DFT results

Sn$_{2}$Pb$_{2}$S$_{3}$Se [Pmmm]; DFT-r2SCAN; crystal density 6.519 g/cm^3; average nearest-neighbour interatomic distance 2.955 angstrom; unit-cell edge length a 4.204 angstrom; b-axis lattice constant 5.958 angstrom; cell parameter along the c axis 8.410 angstrom; Pb–neighbour distance averaged over the 6 closest atoms 2.975 angstrom
ordered Mg$_{0.4}$Zn$_{0.6}$O [Cm]; DFT-PBEsol; atomic volume 11.8 Å^3/atom
TiPtCuIn [F$\bar{4}$3m]; PET-OMat-S (machine-learned potential); lowest optical-branch frequency at the BZ center (negative for an imaginary mode) 90.34 cm⁻¹
HfSi [Cmcm], at the lattice parameters of TiSi; rev-vdW-DF2; calculated E$_{gap}$ 0.00 eV